compound & functional & result \\
\hline
Pd/Rh(111) at −1.3% strain & RPBE with the computational hydrogen electrode & overpotential of oxygen reduction 0.569 V \\
−1.3% strained Pt/Rh/Ru(0001) & RPBE with the computational hydrogen electrode & overpotential of oxygen reduction 0.556 V; overpotential of hydrogen evolution 0.14 V \\